First-principles data

dreyerite (BiVO₄), +2.25% biaxial strain parallel to (001)
functional: r²SCAN
strain energy per atom: 8.007 meV/atom
average of the two in-plane principal stresses (tension taken as positive): 3.746 GPa

Sc₂S (space group P4/nmm, tetragonal), +0.75% biaxial strain parallel to (100)
functional: PET-OMat-S (machine-learned potential)
strain energy per atom: 0.673 meV/atom
average of the two in-plane principal stresses (tension taken as positive): 0.708 GPa

NaCuC₂ (space group P4/mmm, tetragonal), [100] axis strained uniaxially by -1%
functional: r2SCAN+D4
strain energy per atom: 0.226 meV/atom
uniaxial stress (+ tensile, − compressive): -0.433 GPa

gahnite (ZnAl₂O₄), under biaxial strain of -3% in the (110) plane, other dimensions fixed
functional: rigid-ion Morse (force field)
strain energy per atom: 29.59 meV/atom
average of the two in-plane principal stresses (tension taken as positive): -18.06 GPa

Cs2BaCaZnSe4 (space group Cm), +2% biaxial strain in the (010) plane
functional: PBEsol
strain energy per atom: 2.432 meV/atom
average of the two in-plane principal stresses (tension taken as positive): 0.536 GPa

CoIrGe2 (space group Pmn21), -2% uniaxial strain along [010]
functional: PET-MAD-S 1.6 (machine-learned potential)
strain energy per atom: 4.454 meV/atom
uniaxial stress (+ tensile, − compressive): -5.144 GPa

Al₃AsSb₂ (space group I4̄m2, tetragonal), -2.4% biaxial strain parallel to (001)
functional: r²SCAN
strain energy per atom: 9.966 meV/atom
average of the two in-plane principal stresses (tension taken as positive): -2.513 GPa

As2OSeS (space group P1), -2.4% biaxial strain in the (010) plane, other dimensions held
functional: PET-MAD-S 1.6+D3(BJ) (machine-learned potential)
strain energy per atom: 3.756 meV/atom
average of the two in-plane principal stresses (tension taken as positive): -1.242 GPa

Sn₃Pt₂S₈Se₂ (space group P3m1, trigonal), [112̄0] axis strained uniaxially by -1.5%
functional: rVV10
strain energy per atom: 1.832 meV/atom
uniaxial stress (+ tensile, − compressive): -1.760 GPa

Ag₃AuTeSe (space group R3, rhombohedral), -0.8% biaxial strain parallel to (0001)
functional: PET-MAD-S 1.6 (machine-learned potential)
strain energy per atom: 0.727 meV/atom
average of the two in-plane principal stresses (tension taken as positive): -0.589 GPa

HgGa4P4Se (space group R3m), +0.75% biaxial strain in the (0001) plane
functional: PBEsol
strain energy per atom: 1.182 meV/atom
average of the two in-plane principal stresses (tension taken as positive): 1.161 GPa

wolframite-type InVO₄ (space group P2/c, monoclinic), +3% biaxial strain parallel to (001)
functional: MACE-MPA-0 (machine-learned potential)
strain energy per atom: 13.81 meV/atom
average of the two in-plane principal stresses (tension taken as positive): 6.013 GPa

Rb₃TeF (space group Pm3̄m, cubic), +2% biaxial strain parallel to (001)
functional: PET-OMAD-S (machine-learned potential)
strain energy per atom: 2.954 meV/atom
average of the two in-plane principal stresses (tension taken as positive): 0.780 GPa

In₃GaP₂As₂ (space group Amm2, orthorhombic), shear strain of +1.12% between the [100] and [010] directions
functional: LDA
strain energy per atom: 0.220 meV/atom
shear stress τ: 0.251 GPa

BaMgS₂O₈ (space group R3̄, rhombohedral), +2.4% biaxial strain parallel to (101̄0)
functional: PBEsol
strain energy per atom: 4.453 meV/atom
average of the two in-plane principal stresses (tension taken as positive): 2.265 GPa

RbLiBr2 (space group Immm), +0.75% uniaxial strain along [100]
functional: PBEsol
strain energy per atom: 0.121 meV/atom
uniaxial stress (+ tensile, − compressive): 0.169 GPa